Computed values

At the GGA-PBE level, the tetragonal Sc3GaN4(100) surface (space group I4/mmm) (6.7-Å-thick slab) shows a γ_surf of 1.0 J/m2.
According to rev-vdW-DF2, the cubic scandium mononitride(001) surface (6.8-Å-thick slab) has an ionization energy of 3.8 eV.
At the GGA-PBEsol level, In2Al3As2P3 (space group Cm) shows a ΔHf of -0.4 eV atom⁻¹.
According to PW91, the orthorhombic VPtNi(010) surface (space group Imm2) (7.3-Å-thick slab) (remark: doubtful: it includes the strain energy of another functional's geometry) has a γ_surf of 2.9 J/m2.